Simulation summary

trigonal In$_3$Ga$_2$BAs$_6$ (space group P3m1) / PET-OMAD-S (machine-learned potential) / frequency of the lowest Γ-point optical mode (negative values denote imaginary frequencies) 28.50 cm⁻¹
triclinic C$_{14}$H$_{10}$Cl$_4$FeO$_2$S$_7$ (space group P-1) / r2SCAN+D3(BJ) / frequency of the lowest Γ-point optical mode (negative values denote imaginary frequencies) 25.52 cm⁻¹
rhombohedral COS (space group R3m) / rVV10 / frequency of the lowest Γ-point optical mode (negative values denote imaginary frequencies) 105.0 cm⁻¹
trigonal Co$_2$NiPt$_3$ (space group P3m1) / MACE-MPA-0 (machine-learned potential) / frequency of the lowest Γ-point optical mode (negative values denote imaginary frequencies) 33.00 cm⁻¹